Computed values

Sr2ScAu4Ga3 (No. 115), neutral scandium antisite on the gallium site (4-fold site), 30-atom cell, from the pure elements by GGA-PBEsol => formation energy E_f 0.52 eV
ScRhCu2 (No. 123), iron on the rhodium site, 1 in 8 by r2SCAN+rVV10 => density of states within about 0.4 eV of the Fermi energy 0.218 states/eV per atom
ordered Mg0.2Cd0.8Se (010) surface (No. 8), 4.3 Å film by HSE => electron affinity χ 3.46 eV
CaIn2Ga2 (100) surface (No. 139), 9.1 Å film by HSE => work function φ 4.03 eV